DFT results

At the HSE06 level, Lu2AuO2F3 (space group C2/m) shows a calculated lowest direct bandgap of 5.03 eV and a density ρ of 8.98 g cm⁻³.
At the PBE level, Ta₂WCo₂B₄ (space group No. 12) shows a magnetic moment of 0.0 μB per atom.
According to r2SCAN, CaUO₄ (space group No. 127) (non-spin-polarized) has a calculated lowest direct bandgap of 2.35 eV.
According to r²SCAN+rVV10, Bi₂I₃Cl₃ (space group No. 15) has a formation energy per atom of -0.8 eV/atom.
According to r2SCAN, Pd5Cu10Sn3 (space group P4mm) has a mean atomic volume of 14 Å³/atom.
At the r2SCAN level, KB₂O₃F (space group No. 150) shows a magnetic moment of 0.0 μB per atom.
According to r2SCAN, Pd2NiSi (space group Pnma) has a formation energy per atom of -0.5 eV/atom.
At the r²SCAN+rVV10 level, NaBa2Ta3O10 (space group I-4m2) shows a formation energy per atom of -3.2 eV/atom.
At the HSE06 level, BaCa₂Bi₂ (space group No. 164) shows a calculated bandgap of 1.6 eV.
At the r2SCAN level, W₂CoOs₄Ir (space group No. 38) shows a mean atomic volume of 14 Å³/atom.
At the HSE06 level, Cs₂CeI₆ (space group No. 225) shows a calculated bandgap of 1.8 eV.
According to r2SCAN, Li4TiS4 (space group I-42m) has a mean atomic volume of 21 Å³/atom.